MgCdS2 (#166), +1.5% (0001) biaxial strain; TASK; directionally averaged hole effective mass (harmonic mean): 0.736 m₀
Ge3Hf3N8 (#174); GLLB-SC; directionally averaged hole effective mass (harmonic mean): 1.887 m₀
YScGaN3 (#44), (001) biaxial strain, ε∥ = +3%, ε⊥ = 0; PBEsol; directionally averaged hole effective mass (harmonic mean): 0.432 m₀; strain energy Es: 28.08 meV atom⁻¹; mean in-plane normal stress in the tension-positive convention: 12.11 GPa
PtPdSe2S2 (#14), (001) biaxial strain, ε∥ = +1.6%, ε⊥ = 0; PBE (remark: doubtful: it relaxed to a cell whose proportions differ from the given one's by over 8%); directionally averaged hole effective mass (harmonic mean): 1.246 m₀; strain energy Es: 3.448 meV atom⁻¹; mean in-plane normal stress in the tension-positive convention: 1.395 GPa
Sn2Ge2Se3Te (#6); PBE+rVV10L; directionally averaged hole effective mass (harmonic mean): 0.294 m₀
SnSi4C5 (#119); GFN1-xTB (tight binding); directionally averaged hole effective mass (harmonic mean): 0.791 m₀
AuScSn2O6 (#25), under 5 GPa pressure; PBE; directionally averaged hole effective mass (harmonic mean): 1.952 m₀
Na2H3CO4F (P21/m), +1% biaxial strain in the (010) plane; vdW-DF-cx (remark: doubtful); directionally averaged hole effective mass (harmonic mean): 6.075 m₀
Al5P4As (#82); LDA; directionally averaged hole effective mass (harmonic mean): 0.318 m₀
Li2NbBiO6 (#146), under uniaxial strain of +1% in the [0001] direction; PBE; directionally averaged hole effective mass (harmonic mean): 1.990 m₀; strain energy Es: 0.336 meV atom⁻¹; uniaxial stress (+ tensile, − compressive): 0.862 GPa
Ga4B3P7 (Cm), +3% uniaxial strain along [001]; GLLB-SC; directionally averaged hole effective mass (harmonic mean): 0.289 m₀
sphalerite-type cadmium telluride, under 1 GPa pressure; PBEsol; directionally averaged hole effective mass (harmonic mean): 0.143 m₀; vs lab value: CdTe (zincblende, F-43m) at ambient pressure: hole mass 0.66 m_e
In2GeSiO7 (#8); r2SCAN+D3(BJ)-ATM (remark: doubtful); directionally averaged hole effective mass (harmonic mean): 2.483 m₀
GeSnO4 (#65); PW91; directionally averaged hole effective mass (harmonic mean): 1.412 m₀; Voigt–Reuss–Hill shear modulus: 100.8 GPa; isotropic Young's modulus in the Voigt–Reuss–Hill (VRH) scheme: 258.5 GPa; VRH Poisson's ratio: 0.282; polycrystalline longitudinal elastic wave velocity vl: 7.256 km s⁻¹; polycrystalline shear wave velocity: 3.998 km s⁻¹
MgZnSi2N4 (#4); PBE+D3(BJ) (remark: doubtful); directionally averaged hole effective mass (harmonic mean): 1.303 m₀
MgZn3O4 (#25), under uniaxial strain of +0.8% in the [100] direction; PBEsol (remark: doubtful); directionally averaged hole effective mass (harmonic mean): 0.602 m₀
Zr2Sn2S7Se (P3m1), at 0.5 GPa; PBE+D3(BJ); directionally averaged hole effective mass (harmonic mean): 0.304 m₀
In3GaAl2P6 (#156), [11-20]–[0001] shear strain: +3.38%; PBEsol; directionally averaged hole effective mass (harmonic mean): 0.294 m₀; strain energy Es: 2.728 meV atom⁻¹; shear stress component: 1.135 GPa
HfWO5 (#26); PBEsol (remark: doubtful); directionally averaged hole effective mass (harmonic mean): 4.553 m₀
monoclinic KO3Cl (#11); LDA (remark: doubtful); directionally averaged hole effective mass (harmonic mean): 5.165 m₀
wurtzite aluminum nitride; r2SCAN; directionally averaged hole effective mass (harmonic mean): 0.679 m₀
Ge5Si (#44); PBEsol; directionally averaged hole effective mass (harmonic mean): 0.061 m₀
Al3GaSb2As2 (#35); LDA; directionally averaged hole effective mass (harmonic mean): 0.179 m₀
WMoSSe3 (#156), under uniaxial strain of +1% in the [11-20] direction; GFN1-xTB (tight binding); directionally averaged hole effective mass (harmonic mean): 0.688 m₀; strain energy Es: 0.870 meV atom⁻¹; uniaxial stress (+ tensile, − compressive): 1.484 GPa
O3-type sodium cobalt oxide; TASK (remark: doubtful: the result may have an error that comes from the set-up or the analysis); directionally averaged hole effective mass (harmonic mean): 4.525 m₀
La4Hf3O12 (#148); PBEsol; directionally averaged hole effective mass (harmonic mean): 1.103 m₀
GeSi3O8 (#5), +1% (001) biaxial strain; RPBE; directionally averaged hole effective mass (harmonic mean): 2.463 m₀
sodium iodide (#225); PW91; directionally averaged hole effective mass (harmonic mean): 0.812 m₀
alpha-manganese(II) sulfate; PBEsol; directionally averaged hole effective mass (harmonic mean): 1.228 m₀; max. atomic spin moment ms: 4.520 Bohr magnetons; vs lab value: ordered moment 4.8 μB (orthorhombic, for Mn, 4.2 K)
MgSn3O4 (#99); revTPSS; directionally averaged hole effective mass (harmonic mean): 0.893 m₀
ZrGeSiO6 (#3); optB88-vdW (remark: doubtful); directionally averaged hole effective mass (harmonic mean): 2.704 m₀
Mg2GeSiN4 (#4), +1% (010) biaxial strain; PBEsol; directionally averaged hole effective mass (harmonic mean): 1.549 m₀; strain energy Es: 2.375 meV atom⁻¹; mean in-plane normal stress in the tension-positive convention: 3.489 GPa